DFT (r2SCAN) run on As1 Eu1 Pt1(101) surface in I41md, top layer Eu, then Pt finished: vacuum work function = 2.9 eV
r2SCAN+U run on V0.5Pd0.5F3 in C2/c, random alloy finished: mean absolute spin magnetic moment within Pd atomic spheres = 0.98 μB, mean absolute spin magnetic moment within V atomic spheres = 1.10 μB
r2SCAN+rVV10 with HSE06 band edges run on Be1 Hg1 Te2 in I-42d, point defect Te_Hg, growth conditions giving the lowest defect formation energy finished: defect formation energy at the valence band maximum (q = +2) = 1.01 eV, defect formation energy at the valence band maximum (q = +1) = 1.10 eV, defect formation energy at the valence band maximum (q = 0) = 1.55 eV, defect formation energy at the valence band maximum (q = -1) = 2.88 eV, defect formation energy at the valence band maximum (q = -2) = 4.30 eV
DFT (r2SCAN) run on P3 Sn1(01-12) surface in R-3m, top layer half a plane of Sn, then P finished: vacuum work function = 4.2 eV